DFT results

| compound | system | functional | remark | result |
|---|---|---|---|---|
| bare Ru(0001) | C atom (bonded to 3 H and S) of intact adsorbed MeSH, coverage 0.99 per nm² | r²SCAN ΔSCF on r²SCAN+rVV10 geometries | not checked against measurements; at best metastable, as a reacted form is lower | core-level C 1s binding-energy shift (relative to C bonded to 3 H and S in gaseous MeSH, after adding the adsorbate-free surface's work function) -1.59 eV; initial-state part of the C 1s shift (relative to C bonded to 3 H and S in gaseous MeSH, after adding the adsorbate-free surface's work function) 1.41 eV; final-state (screening) part of the C 1s shift (relative to C bonded to 3 H and S in gaseous MeSH, after adding the adsorbate-free surface's work function) -3.00 eV |
| (101) face of alpha-cristobalite SiO2 carrying 4.9 hydroxyls per square nanometre as single silanols | C atom (in C10H23MoN3; bonded to 2 H and N) of the adsorbed product of the step O-Mo(NtBu)2(NMe2)* + O → O-Mo(NtBu)2(NMeCH2)* + OH (earlier: Mo(NtBu)2(NMe2)2 binds at O-H and loses NMe2 as HNMe2), θ = 0.61 nm⁻² | HSE06 ΔSCF on r²SCAN+rVV10 geometries | not checked against measurements; the product may have lower forms; less sure, as electrons probably drifted into a level that the hole pulls down | core-level C 1s binding-energy shift (relative to C bonded to 3 H and N in gaseous Mo(NtBu)2(NMe2)2) 0.01 eV |
| HfO2(001) (monoclinic, aminated, 3.8 bridging NH2 + 3.8 bridging OH per nm²) | C atom (in C3H9Si; bonded to 3 H and Si; one of 3 alike) of reacted SiMe3Cl (split into C3H9Si (on N) and Cl (on Hf)), θ = 0.95 nm⁻² | PBEsol ΔSCF on r²SCAN+rVV10 geometries | not checked against measurements; the surface is metastable, as it has a lower form; other products may be lower | core-level C 1s binding-energy shift (relative to C bonded to 3 H and Si in gaseous SiMe3Cl) -1.11 eV |
| bare Si(100), with buckled dimers (p(2×2)) | C atom (bonded to 3 H and C; one of 4 alike) of intact adsorbed SiH3(NiPr2), coverage 0.85 per nm² | PBEsol ΔSCF on r²SCAN+rVV10 geometries | not checked against measurements; at best metastable, as a reacted form is lower | core-level C 1s binding-energy shift (relative to C bonded to 3 H and C in gaseous SiH3(NiPr2)) -0.39 eV |
| uncovered (110) face of molybdenum | C atom (bonded to H and 2 C, and to Mo of the surface; one of 4 alike) of intact adsorbed MgCp2, θ = 0.89 nm⁻² | PBEsol ΔSCF on r²SCAN+rVV10 geometries | not checked against measurements; partly dissociated, with a bond stretched by over 18% | core-level C 1s binding-energy shift (relative to C bonded to H, 2 C and Mg in gaseous MgCp2, after adding the adsorbate-free surface's work function) -1.41 eV |